Compound; Case; Theory; Remark; out-of-plane internal field E_int in the film (positive if parallel to the polarization) [MV/cm]
short-circuited Ru(0001)/HfO2(111)/Ru(0001) capacitor with a polar Pca2_1 film; 6 cation planes thick, hcp Ru strained to fit the film, abrupt single-domain model, polarization counted from cubic fluorite, with 1 O removed for each outermost cation at its top interface, polarized away from the top interface; TASK on r²SCAN+rVV10 geometries; not checked against measurements; 3.5
orthorhombic (Pca2_1) HfO2(001) ferroelectric capacitor with Ti-terminated TiN(111) electrodes at zero bias; 8 cation planes thick, rock-salt TiN strained to fit the film, abrupt single-domain model, polarization counted from cubic fluorite, with 1/2 O added for each outermost cation at its top interface, polarized away from the top interface; TASK on r²SCAN+rVV10 geometries; not checked against measurements; 2.0